DFT results

Formula & Symmetry & System & Method & Remark & Result \\
\hline
ordered InP$_{0.5}$As$_{0.5}$ & Pmn2$_1$ & Ge at the In position (next to 4 As), 1 in every 16 substituted & optB88-vdW & doubtful: it includes the strain energy of another functional's geometry & substitution energy 0.78 eV \\
(110)-oriented Ni$_3$Cu surface & P4/mmm & 5.2 Å thick film & r2SCAN+rVV10 & - & work function 4.95 eV \\
(010)-oriented Cs$_4$IrO$_4$ surface & C2/m & 6.7 Å thick film & DFT-PBEsol & - & largest spin moment on one atom 1.085 μB \\
Ba$_4$Cu$_3$O$_6$Se & Im$\bar{3}$m & neutral O vacancy, 28-atom supercell & DFT (LDA) & - & density of states within about 0.4 eV of the Fermi level 0.210 states/eV per atom \\
Mg3YZn3 & P63/m & - & PET-OMat-S (machine-learned potential) & - & volume 20.4 Å³/atom \\
LaAuSi & Cmcm & - & DFT (r2SCAN) & - & elastic Debye temperature 267.7 K \\
Ca2Ti3O8 & C2/m & (110) surface, 15.7 Å film & r2SCAN+D3(BJ) & - & electron affinity 3.14 eV \\
ordered Hf$_{0.8}$Ti$_{0.2}$S$_2$ & P$\bar{3}$m1 & Sb at the Ti position, 1 in every 4 substituted & r2SCAN+D3(BJ) & doubtful: the moment doesn't fit the electron count, so bands are partly filled on this k-mesh & computed gap between filled and empty levels 0.000 eV \\
(11$\bar{2}$0)-oriented TiNiAl$_2$ surface & P3m1 & 5.6 Å thick film & HISS & doubtful: it includes the strain energy of another functional's geometry & surface energy 1.56 J/m2 \\
Ba$_5$Sr$_4$ & I4/mmm & - & OFR2 & - & density of states within about 0.4 eV of the Fermi level 1.514 states/eV per atom \\
InGa$_5$Al$_2$P$_8$ & Pm & neutral In on the P site (site 6 of 8), 32-atom supercell & DFT (r2SCAN) & - & computed gap between filled and empty levels 0.000 eV \\
HfVS4 & P-3m1 & Sb substituting for Hf, 1 in 6 & HSE06+D3(BJ) & - & density of states within about 0.4 eV of the Fermi level 0.109 states/eV per atom; spin polarisation near the Fermi level 50.64 %; net spin moment of the cell 6.084 μB; largest spin moment on one atom 1.179 μB \\
Hf$_4$Zr$_3$C$_2$N$_5$ & P1 & neutral Zr vacancy (site 1 of 3), 42-atom supercell & DFT (r2SCAN) & - & density of states within about 0.4 eV of the Fermi level 0.235 states/eV per atom \\
In$_5$AlAs$_6$ & Pm & neutral Al on the In site (site 4 of 5), 24-atom supercell, elemental reference states & DFT-PBEsol & - & defect formation energy -0.41 eV \\
BaAgCuSb$_2$ & P4/nmm & - & DFT (r2SCAN) & - & density of states within about 0.4 eV of the Fermi level 0.327 states/eV per atom \\
TaMoSe4 & - & neutral Mo-on-Ta antisite in a sheet, 36-atom cell & DFT (r2SCAN) & - & height between the outermost atoms 3.321 Å; mean outward shift of the defect site's first shell of neighbours -0.033 Å; largest shift of a host atom 0.069 Å \\